Computed values

Q: What does r2SCAN give for TiNbMn (Imma)?
A: The magnetisation is 0.14 T and the spin polarisation at Fermi level is 31 %.

Q: What does r2SCAN give for tetragonal Al₃Co₂Mg (P4/mmm, #123)?
A: The bulk modulus is 107 GPa.

Task: estimate the r2SCAN result for WRuIr2 (Cmcm).
Answer: states at the Fermi level per eV per atom of its element (W 5d) 0.24, states at the Fermi level per eV per atom of its element (Ru 4d) 0.51 and states at the Fermi level per eV per atom of its element (Ir 5d) 0.32

Task: estimate the r2SCAN result for tetragonal AlAuZr₂ (I4/mmm, #139).
Answer: absorption of a small sphere in water (400 to 700 nm) 17 μm²/μm³ and absorption of a small sphere in water (700 to 1350 nm) 6.9 μm²/μm³